Calculated properties

## TaNb2WSe8 (Imm2)
r2SCAN results
remark: doubtful: the cell's symmetry or starting geometry may have kept it from a lower structure
density of states within about 0.4 eV of the Fermi level: 0.566 states/eV per atom

## ordered V2Hf0.5Ti0.5O5 (No. 38), nitrogen-on-oxygen substitution (next to 1 Hf and 2 V), 1 in 30
PBEsol results
density of states within about 0.4 eV of the Fermi level: 0.590 states/eV per atom
spin polarisation near the Fermi level: 92.73 %
net spin moment of the cell: 23 μB
largest spin moment on one atom: 1.510 μB

## Rb2LiVCl6 (R-3m), Tl substituting for Rb (site 1 of 2), 1 in 8
LDA results
density of states within about 0.4 eV of the Fermi level: 0.403 states/eV per atom
spin polarisation near the Fermi level: 100 %
net spin moment of the cell: 8 μB
largest spin moment on one atom: 1.961 μB

## In4Ag7AuBi2Sb2 (No. 8)
r2SCAN results
density of states within about 0.4 eV of the Fermi level: 0.371 states/eV per atom

## La2Pt4Ga3Si (No. 115)
r2SCAN results
density of states within about 0.4 eV of the Fermi level: 0.523 states/eV per atom

## ScHfPt4In2 (P-6m2), neutral In-on-Pt antisite (next to 1 Hf, 3 In, 4 Pt and 3 Sc), 32-atom cell
r2SCAN results
density of states within about 0.4 eV of the Fermi level: 0.420 states/eV per atom

## Pd3Tl2Se2 (No. 166), sulfur-on-selenium substitution, 1 in 8
r2SCAN results
density of states within about 0.4 eV of the Fermi level: 0.518 states/eV per atom

## RuCoNi2Si8 (No. 139), neutral nickel on the silicon site (site 2 of 2), 24-atom cell
HISS results
density of states within about 0.4 eV of the Fermi level: 0.260 states/eV per atom

## Zr4NbC4 (I4/m), Hf substituting for Zr, 1 in 16
HSE06 results
density of states within about 0.4 eV of the Fermi level: 0.348 states/eV per atom

## Ti3PdPt2In3 (No. 174)
AM05 results
density of states within about 0.4 eV of the Fermi level: 0.752 states/eV per atom
spin polarisation near the Fermi level: 3.76 %
largest spin moment on one atom: 0.210 μB

## ordered Hf0.5Ti0.5Se1.5Te0.5 (No. 11), antimony-on-titanium substitution, 1 in 4
rVV10 results
remark: doubtful: the average over energy may be far from the value at the Fermi level itself, and can even change the other way
density of states within about 0.4 eV of the Fermi level: 0.282 states/eV per atom

## ZrVS4 (No. 7), phosphorus-on-sulfur substitution (site 3 of 4), 1 in 16
r2SCAN results
density of states within about 0.4 eV of the Fermi level: 0.255 states/eV per atom
spin polarisation near the Fermi level: 68.54 %
net spin moment of the cell: 3.061 μB
largest spin moment on one atom: 1.333 μB